Simulation summary

## CH<sub>3</sub>CHOH on CH<sub>2</sub>CHCHCH<sub>2</sub>-precovered Mo(110) (1.8 CH<sub>2</sub>CHCHCH<sub>2</sub>/nm²), lateral cell area: 1.12 nm²
rev-vdW-DF2 results
shortest bond from adsorbate C to surface Mo: 2.27 Å
shortest bond from adsorbate H to surface Mo: 2.11 Å
shortest bond from adsorbate O to surface Mo: 2.25 Å
longest C-H bond length within the adsorbate: 1.14 Å
C-C bond length within the adsorbate: 1.53 Å
C-O bond length within the adsorbate: 1.51 Å